r²SCAN run on Mg6PdPt (R-3m, no. 166) finished: electrons per atom (filled shells, Pd 4d) = 9.7, band centre from the Fermi level (filled shells, Pd 4d) = -3.18 eV, electrons per atom (filled shells, Pt 5d) = 9.5, band centre from the Fermi level (filled shells, Pt 5d) = -3.32 eV
r2SCAN+rVV10 run on C18H16N4O2S (P1, no. 1) finished: electrons per atom (filled shells, N 2p) = 3.6, band centre from the valence band top (filled shells, N 2p) = -3.99 eV, electrons per atom (filled shells, S 3p) = 3.7, band centre from the valence band top (filled shells, S 3p) = -3.27 eV
r²SCAN run on Mg2Pd5Sb (Pbam, no. 55) finished: electrons per atom (filled shells, Pd 4d) = 9.5, band centre from the Fermi level (filled shells, Pd 4d) = -3.26 eV, electrons per atom (filled shells, Sb 5s) = 1.6, band centre from the Fermi level (filled shells, Sb 5s) = -10.65 eV, electrons per atom (filled shells, Sb 5p) = 3.6, band centre from the Fermi level (filled shells, Sb 5p) = -4.66 eV
r²SCAN run on Mn2WGa (Fm-3m, no. 225) finished: electrons per atom (filled shells, Ga 4p) = 2.8, band centre from the Fermi level (filled shells, Ga 4p) = -3.80 eV
r2SCAN+rVV10 run on NiTiSnSe3 (P21/m, no. 11) finished: electrons per atom (filled shells, Sn 5p) = 1.9, electrons per atom (filled shells, Se 4p) = 4.5, band centre from the Fermi level (filled shells, Se 4p) = -3.88 eV
r²SCAN run on Mg3Rh3In2 (Pmmm, no. 47) finished: electrons per atom (filled shells, Rh 4d) = 8.7, band centre from the Fermi level (filled shells, Rh 4d) = -2.25 eV, electrons per atom (filled shells, In 5s) = 1.2, band centre from the Fermi level (filled shells, In 5s) = -6.57 eV, electrons per atom (filled shells, In 5p) = 2.6, band centre from the Fermi level (filled shells, In 5p) = -3.35 eV
r²SCAN run on KPaUO6 (Imma) finished: electrons per atom (filled shells, U 6d) = 1.6, band centre from the valence band top (filled shells, U 6d) = -3.05 eV, electrons per atom (filled shells, U 5f) = 2.4, band centre from the valence band top (filled shells, U 5f) = -1.80 eV, electrons per atom (filled shells, O 2p) = 4.6, band centre from the valence band top (filled shells, O 2p) = -1.92 eV
r2SCAN+U+rVV10 run on Tl2CaMnBr6 (R-3, no. 148) finished: electrons per atom (filled shells, Tl 6s) = 2.0, band centre from the valence band top (filled shells, Tl 6s) = -3.34 eV, electrons per atom (filled shells, Tl 6p) = 0.8, electrons per atom (filled shells, Mn 3d) = 5.2, band centre from the valence band top (filled shells, Mn 3d) = -3.03 eV, electrons per atom (filled shells, Br 4p) = 5.6
r²SCAN run on YAlSi (P-6m2, no. 187) finished: electrons per atom (filled shells, Y 4d) = 2.3, band centre from the Fermi level (filled shells, Y 4d) = -2.51 eV, electrons per atom (filled shells, Al 3p) = 2.2, band centre from the Fermi level (filled shells, Al 3p) = -4.04 eV, electrons per atom (filled shells, Si 3p) = 3.1, band centre from the Fermi level (filled shells, Si 3p) = -3.70 eV
r2SCAN+rVV10 run on C11H12ClF3N2O2RuS (P-1, no. 2) finished: electrons per atom (filled shells, N 2p) = 3.7, band centre from the valence band top (filled shells, N 2p) = -4.53 eV, electrons per atom (filled shells, H 1s) = 0.7, band centre from the valence band top (filled shells, H 1s) = -6.03 eV, electrons per atom (filled shells, Ru 4d) = 6.6, band centre from the valence band top (filled shells, Ru 4d) = -1.78 eV
r2SCAN+rVV10 run on C12H9ClN4OS (P-1, no. 2) finished: electrons per atom (filled shells, N 2p) = 3.4, band centre from the valence band top (filled shells, N 2p) = -5.10 eV, electrons per atom (filled shells, S 3p) = 4.3, band centre from the valence band top (filled shells, S 3p) = -1.41 eV, electrons per atom (filled shells, Cl 3p) = 5.1, band centre from the valence band top (filled shells, Cl 3p) = -3.94 eV
r²SCAN run on Fe2IrGa (F-43m, no. 216) finished: electrons per atom (filled shells, Ga 4p) = 2.7, band centre from the Fermi level (filled shells, Ga 4p) = -4.32 eV
r²SCAN run on NaGaCr4S8 (F-43m, no. 216) finished: electrons per atom (filled shells, Ga 4s) = 1.0, band centre from the valence band top (filled shells, Ga 4s) = -7.58 eV, electrons per atom (filled shells, Ga 4p) = 1.6, electrons per atom (filled shells, Cr 3d) = 4.7, band centre from the valence band top (filled shells, Cr 3d) = -1.76 eV, electrons per atom (filled shells, S 3p) = 4.7
r²SCAN run on Y3O (P6322) finished: electrons per atom (filled shells, Y 4d) = 1.9, band centre from the Fermi level (filled shells, Y 4d) = -1.55 eV, electrons per atom (filled shells, O 2p) = 4.9, band centre from the Fermi level (filled shells, O 2p) = -5.79 eV
r²SCAN run on CeMgSbN (P4/nmm, no. 129) finished: electrons per atom (filled shells, Ce 5d) = 1.8, band centre from the valence band top (filled shells, Ce 5d) = -3.03 eV, electrons per atom (filled shells, Ce 4f) = 1.0, band centre from the valence band top (filled shells, Ce 4f) = -1.68 eV, electrons per atom (filled shells, Sb 5s) = 1.7, band centre from the valence band top (filled shells, Sb 5s) = -9.14 eV
r²SCAN run on Ag5Zn2In2 (P-1) finished: electrons per atom (filled shells, In 5p) = 2.6, band centre from the Fermi level (filled shells, In 5p) = -3.86 eV